We ran G0W0@ωB97X-D3(BJ)//ωB97X-D3(BJ) on gaseous AlCl(OSiH3) (name: chloro(siloxo)aluminium) (remark: not checked against measurements) and found that its binding energy of occupied level 1, counted from the highest, with levels of like energy grouped is 8.9 eV, its binding energy of occupied level 2, counted from the highest, with levels of like energy grouped is 11.7 eV, its binding energy of occupied level 3, counted from the highest, with levels of like energy grouped is 12.3 eV, its binding energy of occupied level 4, counted from the highest, with levels of like energy grouped is 13.6 eV, its binding energy of occupied level 5, counted from the highest, with levels of like energy grouped is 13.9 eV and its binding energy of occupied level 6, counted from the highest, with levels of like energy grouped is 14.0 eV.
When the band of the skeletal bend at C bonded to Mo and O (mixed with the skeletal bend at Mo bonded to three Al and five C; the highest in wavenumber of 4 such; 3 modes per cell) at the reacting site after the step Mo(CO)6 → Mo(CO)5* + CO* on bare (111)-oriented Al (cell area 1.1 nm²) is calculated with PBEsol (remark: such values missed their lab check in r2SCAN+rVV10; the product may have lower forms), the intensity-weighted average harmonic wavenumber is 586 cm⁻¹.
When interstitial P in TiN [Fm-3m] (P takes a site of N and pushes that atom out, under 1 bar each of PH3 and H2, if no compound forms) is calculated with PBEsol on rescaled r2SCAN geometries (remark: not checked against measurements; the small cell strains the interstitial, raising its energy), the log₁₀ c_eq (dissolved P atoms per host atom, T = 100 °C) is -109.8, the log₁₀ c_eq (dissolved P atoms per host atom, T = 400 °C) is -60.4 and the log₁₀ c_eq (dissolved P atoms per host atom, T = 800 °C) is -37.3.
When a neutral Sc atom on Al's site in clean AlN(000-1)-2×2 with Al adatoms (1.00 nm² cell) is calculated with r2SCAN+rVV10 (remark: this method missed its lab check), the L6-to-adatom-site segregation energy, negative if favourable is -1.87 eV, the segregation energy from the 6th to the 2nd atomic layer, negative if favorable is -1.41 eV and the ΔE(6→4), negative when favorable is -0.01 eV.
We ran HSE06 on r2SCAN geometries on an O atom (bonded to 3 Ga; 3.27 Å from the defect) at an O vacancy holding one H (charge -1; as H on metal; the missing O was bonded to 2 Ga and 1 Zn; nearest metals Ga at 1.4 Å, Ga at 1.8 Å, Zn at 2.8 Å, Ga at 3.2 Å and Ga at 3.3 Å) in amorphous gallium zinc oxide with an atomic Ga:Zn ratio of 5:1 (remark: such values missed their lab check; a learned potential made the glass; metals trap two of the electrons) and found that its ¹⁷O quadrupole coupling C_Q (eQV_zz/h) is 4.56 MHz.
When gaseous Y(OAc)3⁺ (doublet, cation of: tris(acetato)yttrium) is calculated with ωB97X-D3(BJ), the E_ZPE is 4.141 eV.
When decohesion at a (111) layer of aluminum atoms substituting for copper in Cu [Fm-3m] (Γ_Al = 9.04 nm⁻² (1 per 2 primitive 2D cells), cell charge q = 0, cleaved between atomic planes spaced by 2.06 Å) is calculated with r²SCAN (remark: not checked against measurements), the W_sep(with Al) − W_sep(pure) per Al atom for rigid cleavage is -0.27 eV, the maximum traction under rigid separation is 20.7 GPa and the peak traction change Δσ_max/σ_max,0 relative to the pure crystal is -7.0 %.
We ran r2SCAN ΔSCF on a metal with a share of the trapped electrons at an O vacancy (charge 0) in a-In–Ga–Zn–O with cation ratio In:Ga:Zn = 1:3:6 (remark: not checked against measurements; a learned potential made the glass; some sites may ionize in a larger cell) and found that its In 3d BE shift vs. the defect-free film's In mean (average of 5 In sites) is -0.30 eV, its In 3d XPS binding-energy shift from the element's average in the defect-free film (lowest of 5 sites occupied by In) is -0.73 eV, its E_b(In 3d, highest of 5 In sites) − E_b(In 3d, defect-free film mean) is 0.14 eV and its 1σ scatter in ΔE_B(In 3d) over 5 sites where the atom is In is 0.35 eV.
When Br substituting for O (Br_O) in cubic In2O3 (charge +2, spin 1/2, about C1 symmetry, nucleus: In with 5 O at 2.06 to 2.22 Å and 1 Br at 2.97 Å, 5.12 Å from the atom with the most spin) is calculated with PBEsol on HSE06 geometries, the e²Qq/h of ¹¹⁵In is 147 MHz and the net spin within the atom's Voronoi cell is 0.006 electrons.
When the reaction HiPr-amd* → iPr-amd* + H* on Al/Cu-terminated η2-CuAl(001) (axes b < c < a) (HiPr-amd: N,N'-diisopropylacetamidine, iPr-amd: N,N'-diisopropylacetamidinate) is calculated with harmonic transition-state theory on r2SCAN+rVV10//rev-vdW-DF2 (remark: the same calculation in rev-vdW-DF2 missed its lab check on barriers; the barrier may be far too high, as the path may not begin at the reactant's lowest pose), the log₁₀ of the forward rate constant k_f (s⁻¹) at 200 °C is 5.3, the log₁₀ of the forward rate constant k_f (s⁻¹) at 300 °C is 6.9, the log₁₀ of the forward rate constant k_f (s⁻¹) at 400 °C is 8.0, the log10 of the reverse rate constant in s⁻¹ at 300 °C, per site at unit coverages is 0.9 and the log10 of the reaction probability per gas-surface collision at 300 °C is 0.0.
We ran RPBE//rev-vdW-DF2 on (CH3)2NNH2* + O* → CH3N(CH2)NH2* + OH* over Mo(110) at an O precoverage of 10.7 per nm² (surface cell area 1.12 nm²) (remark: the layer rearranges into a higher form than its reference, and a lower one may exist; the layer has a lower arrangement that the search missed) and found that its activation barrier with respect to the separately adsorbed reactants is 2.47 eV.
We ran PBEsol on HSE06 geometries on a substitutional Cr dopant (Cr_C) in diamond (C) (charge -1, spin 1/2, about D2d symmetry, nucleus: C with 4 C at 1.54 to 1.56 Å, 2.95 Å from the atom with the most spin, mean of 8 alike) and found that its ¹³C Fermi contact term a is -1.92 MHz, its dipolar ¹³C hyperfine coupling constant T (A∥ = a_iso + 2T) is 0.77 MHz and its net spin within the atom's Voronoi cell is -0.001 electrons.
When the exchange reaction SiBr4(g) + TiCl4(g) → SiBr3Cl(g) + TiBrCl3(g) is calculated with PW6B95-D3(BJ)//ωB97X-D3(BJ) (remark: not checked against measurements), the enthalpy change from reactants to products at 298 K is -6.2 kJ mol⁻¹.
When a Zn atom (bonded to 5 O; to 4 O without the defect; 2.61 Å from the defect) at interstitial H (charge -1; as a hydroxyl; nearest metals In at 2.5 Å, Zn at 2.6 Å, In at 2.7 Å, In at 2.7 Å and Zn at 2.8 Å) in a-In–Ga–Zn–O with cation ratio In:Ga:Zn = 1:2:1 is calculated with r²SCAN (remark: such values missed their lab check; a learned potential made the glass; it may ionize in a larger cell; metals trap two of the electrons, and in HSE06 such forms are almost never as stable as charge +1; includes a lasting rearrangement of the glass; the sign means little, as η is near 1), the ⁶⁷Zn quadrupolar coupling constant C_Q is -15.4 MHz and the EFG asymmetry parameter η is 0.96.
We ran PBEsol ΔSCF on r2SCAN+rVV10 geometries on an Al atom (in CH3Al; bonded to C, and to 3 O of the surface) of the adsorbed product of the step O-H* + O-AlMe2* → (O)2AlMe* + CH4 (earlier: AlMe3 monomer binds at O-H and loses Me as CH4) on amorphous Ta2O5 with 4.7 OH per nm² (coverage 0.79 per nm²) (remark: its lab check passed, but had no case like this; one small patch, and a learned potential made the glass; the surface is metastable, as it has a lower form; its calibration, in a metal, may not carry over; the product may have lower forms) and found that its Al 2p3/2 core-level binding energy (CLBE, from the surface's pre-adsorption vacuum level, aligned to one measured peak) is 78.33 eV.
When the Al–Mg complex (Al_Ga–Mg_Ga) in wurtzite GaN [P6_3mc] (charge 0, spin 1/2, about C1 symmetry, nucleus: Ga with 4 N at 1.91 to 1.96 Å, 5.0 Å from the atom with the most spin) is calculated with PBEsol on HSE06 geometries (remark: may not be the lowest state of this charge; not fully relaxed; the cell is far too small for this state; not a gapped ground state in this method; the isotropic part lacks core polarization), the ⁶⁹Ga isotropic hyperfine coupling is -15.0 MHz and the b(⁶⁹Ga) (axial hf term, A∥ = a + 2b) is 1.10 MHz.
We ran r2SCAN+rVV10 on a neutral Pb atom on Si's site in clean Si(001)-2×1, strained by +3.0% in its plane (2.51 nm² cell) and found that its average length of the bonds to the host lattice formed by lead in the topmost atomic plane is 2.80 angstrom, its mean distance from Pb in the second atomic layer to its bonded host neighbours is 2.69 angstrom, its mean Pb–host bond length at a layer-3 site between the dimer rows is 2.66 angstrom, its mean Pb–host bond distance at a third-layer site beneath a dimer row is 2.85 angstrom, its mean bond length of Pb to its host neighbors in the fourth layer, inter-row site is 2.64 angstrom and its mean Pb–host bond length in the fourth atomic layer (under a dimer row) is 2.62 angstrom.
We ran r2SCAN + T-matrix and Boltzmann transport on H substituting for Sb (H_Sb) in cubic GaSb (zero net charge, vacancy-interstitial-type complex with hydrogen off-center, concentration 1x10^20 cm^-3) (remark: this method missed its lab check; rough, as an atom is too loosely held to be harmonic) and found that its average rate of phonon scattering by defects at 0.5 THz is 1.2 ns⁻¹, its average rate of phonon scattering by defects at 1 THz is 44 ns⁻¹, its average rate of phonon scattering by defects at 1.5 THz is 94 ns⁻¹, its average rate of phonon scattering by defects at 2 THz is 100 ns⁻¹ and its average rate of phonon scattering by defects at 3 THz is 180 ns⁻¹.
We ran HISS on a C DB with three Si nearest neighbours near the interface of SiO2/4H-SiC, polar faces (0.8 Å into the 4H-SiC from interface 2, the C face, (000-1), of 4H-SiC against SiO2, total charge 0, reaction: C-H + NH3 → C-NH2 + H2) (remark: one path at one site in one model; an end point may not be fully relaxed; not checked against measurements) and found that its E_IS − [E(neutral passivated site) + E(NH3, gas)] is 0.31 eV, its transition-state energy relative to the isolated neutral passivated site and gas-phase NH3 is 5.53 eV and its energy of the reaction end point, taking the isolated charge-neutral passivated site plus NH3(g) as zero is 2.06 eV.
We ran r²SCAN on a Zn atom (with a share of the trapped electrons; neighbours O at 1.90, 2.03 and 2.09 Å; nearest metal Zn at 2.43 Å; 2.95 Å from the defect) at interstitial H (charge -1; as a hydroxyl; nearest metals Zn at 2.5 Å, Zn at 2.5 Å, In at 2.7 Å, In at 2.9 Å and Zn at 3.0 Å) in amorphous In-Zn oxide (In:Zn = 1:2) (remark: a learned potential made the glass; it may ionize in a larger cell; metals trap two of the electrons, and in HSE06 such forms are almost never as stable as charge +1; includes a lasting rearrangement of the glass) and found that its increase in s-electron count within the atomic sphere relative to the same atom without the defect is 0.07.
When a shorted MIM structure with nickel-terminated NiAl(001) plates and a (001)-oriented P4mm PbZr0.5Ti0.5O3 insulator (17 cation planes thick, ending in PbO, ordered alloy, CsCl-type NiAl strained to fit the film, abrupt single-domain model) is calculated with spin-polarized r2SCAN+rVV10 on geometries relaxed without spin (remark: the same calculation in HSE06 missed its lab check), the n-type Schottky barrier with polarisation pointing away from the interface is 1.51 eV, the electron Schottky barrier height with polarization pointing toward the interface is 0.76 eV, the p-type Schottky barrier with polarisation pointing away from the interface is 1.30 eV and the φ_Bp at the interface where P points from the film into the electrode is 2.05 eV.
When Pd in an interstitial position (Pd_i) in ferroelectric LiNbO3 (best-case growth conditions for incorporation, μ_Pd = 0 eV with the elemental standard state as zero) is calculated with r2SCAN with HSE06 band edges (remark: a lower state may be missing; the guest may have taken a host atom's site; not checked against measurements), the defect formation energy of the +3 charge state for E_F at the valence band edge is -5.73 eV, the defect formation energy of the +2 charge state for E_F at the valence band edge is -3.16 eV, the defect formation energy of the 0 charge state for E_F at the valence band edge is 3.65 eV and the defect formation enthalpy with the Fermi energy at midgap is 1.82 eV.
We ran HISS on the P–C complex (P_C–C_i) in 4H-SiC (at the k site of the C sublattice, magnetization 0 μB (charge state +3) and 1 μB (charge state +2), metastable geometry in charge state +3) (remark: it has rearranged away from the named sites; the pair isn't bound at some charges; this method missed its lab check) and found that its triple donor level (+3/+2) above E_v is 0.60 eV and its triple donor level (+3/+2) below E_c is 3.08 eV.
We ran PBE0-D3(BJ)/SMD//B3LYP-D4 on neutral hydrolysis of the Sn–N bond of Sn(OH)3-NHSn(OH)3 (a model cluster for the oxidized tin nitride surface) in water (hydrolysis pathway, in pure water, 3 extra water molecules treated explicitly) (remark: this method missed its lab check; the change with temperature is unreliable; the metal has fewer neighbors than in many solids, so may react far more easily than its film; the metal may hold too few waters; ωB97M-V's barriers on metals are below measured ones; forms with a further bridge, which can be much lower, were left out) and found that its log10(k_Eyring/s⁻¹) per bond at 80 °C in pure water is 3.5 and its log10(k_Eyring/s⁻¹) per bond at 160 °C in pure water is 5.0.
We ran r2SCAN ΔSCF on r2SCAN+rVV10 geometries on an N atom (in C8H25N4Zr; bonded to 2 C and Zr; accepting an H bond from O; one of 3 alike) of reacted Zr(NMe2)4 (turned into C8H25N4Zr (with H from the slab, on O)) on β-Si3N4(0001) with 6.0 OH and 6.0 NH per nm² (coverage 0.67 per nm²) (remark: not checked against measurements; the surface is metastable, as it has a lower form; other products may be lower) and found that its N 1s core-level shift relative to N bonded to 2 C and Zr in gas-phase Zr(NMe2)4 is 0.51 eV, its ΔE_B(N 1s), initial-state part (vs. N bound to 2 C and Zr in gas-phase Zr(NMe2)4) is 1.30 eV and its ΔE_FS, final-state part of the N 1s CLS referenced to N bound to 2 C and Zr in gaseous Zr(N(CH3)2)4 is -0.79 eV.
We ran finite-field PBEsol on those unreacted O-H bonds that were held in place (3 per cell) around the step O-H* + Si(nPr)Cl3 → O-Si(nPr)Cl2* + HCl on hydroxylated (-111) surface of monoclinic HfO2 with 2.3 terminal OH/nm² and 2.3 bridging OH/nm² (cell area 1.3 nm²) (remark: not checked against measurements; the product may have lower forms; each bond is taken as a local mode) and found that its total stretching-mode intensity I_IR after the reaction step (surface-normal field) is 46 km/mol.
When the La–H complex (La_Al–H_i) in corundum (Al2O3) (most favourable atomic arrangement for each defect charge) is calculated with HSE06 (remark: not checked against measurements), the transition level (+1/-1) above E_v is 5.65 eV, the d(E_T − E_V)/dp, +1/-1 level is 8 meV/GPa and the pressure coefficient of the depth of the (+1/-1) charge transition level below the conduction band edge is 43 meV/GPa.
We ran r2SCAN on HSE06 geometries on the Zr–H complex (Zr_Al–H_i) in wurtzite AlN [P6_3mc] (charge +1, spin 1/2, about Cs symmetry, nucleus: Zr with 5 N at 2.04 to 2.90 Å and 1 H at 2.09 Å, part of the defect, 2.09 Å from the atom with the most spin) (remark: this charge is never the stable one; the isotropic part lacks core polarization; in a test radical the isotropic part was over 25% off the all-electron value) and found that its Zr-91 spin-dipolar hyperfine constant A_dip (A∥ = A_iso + 2A_dip) is -13.7 MHz.
When Ru(CH3)Cl(CO)3 adsorbed on Al/Ru-terminated RuAl(110) is calculated with RPBE//rev-vdW-DF2 (remark: the same calculation in rev-vdW-DF2 missed its lab check), the reaction energy of formation from solid ruthenium and the gases CH4, H2O, HCl and H2 is 4.57 eV.
When the etch step HCl(g) → Cl (on 3 Au) + H (on 1 Au) (HCl breaking its H-Cl bond) on Au(111) at zero adsorbate coverage (1.16 nm² surface cell) is calculated with RPBE//r2SCAN+rVV10 (remark: not checked against measurements), the adsorption energy E_ads prior to reaction, with negative values for exothermic adsorption is 0.12 eV and the reaction energy from the separated reactants to the product is 0.82 eV.
When the band of the C-H stretch of CH3 bonded to N (the higher in wavenumber of 2 such; one mode per cell) at the reacting site after the step Zr-O-H* + Hf(NMe2)4 → Zr-O-Hf(NMe2)3* + HNMe2 (earlier: ZrCl4 binds at O-H and loses Cl as HCl, then H2O replaces the grafted group's Cl with OH, releasing HCl (three times)) on α-cristobalite SiO2(101) with 4.9 single silanols per nm² (1.6 nm² cell) is calculated with rev-vdW-DF2 (remark: the product may have lower forms), the mean length of the bonds involved in the stretch is 1.106 angstrom.
We ran r²SCAN on migration of the Mn interstitial in B2 Ti1 [P6/mmm] (remark: not checked against measurements; may not be converged with the cell's size) and found that its dissolution energy of Mn at the rate-limiting saddle point (reference: bulk manganese) is 9.16 eV.